compound, space group, system, method, remark, isotropic ¹⁷⁷Hf hyperfine coupling a [MHz], axial ¹⁷⁷Hf hyperfine coupling b (A∥ = a + 2b) [MHz]
HfO2, Pca21, "Sc on Hf's site next to interstitial H, charge -1, spin 1/2, about C1 symmetry, nucleus: Hf with 7 O at 2.05 to 2.30 Å and 1 H at 2.32 Å, 2.32 Å from the atom with the most spin", PBEsol on HSE06 geometries, "hardly checked against measurements for such a metal; this charge is never the stable one; the electron may be partly the host's own; the orbital term is left out, and may be large; the isotropic part lacks core polarization", -4.39, 3.35
HfZrO4, Pc, "strontium-strontium pair (Sr_Hf–Sr_Hf), polar orthorhombic phase, Hf and Zr in alternate (001) planes, charge -1, spin 1/2, about C1 symmetry, nucleus: Hf with 7 O at 2.03 to 2.22 Å, 2.11 Å from the atom with the most spin", hybrid DFT (HSE06), this charge is never the stable one; the isotropic part lacks core polarization, -24.6, -0.78